DFT results

Calculations on rhombohedral Zn2Fe3 in R-3m (u: 6.5, double counting: fixed, bands: r2scan, kelvin: 600) with r2SCAN+DMFT at 600 K with U = 6.5 eV and a fixed double counting, paramagnetic yield a DMFT-calculated electronic gap of the paramagnet of 0.0 eV, a DMFT long-time local moment along one axis in the paramagnetic state, maximum over sites of 1.40 μ_B and a maximum DMFT instantaneous local moment √⟨m_z²⟩ of 2.16 μ_B.
With rev-vdW-DF2, we obtain for triclinic tetrachlorodiphosphine (P2Cl4) in P-1 a volumetric mass density of 2.07 g cm⁻³ and an energy above the lowest-energy combination of other phases of 40 meV per atom.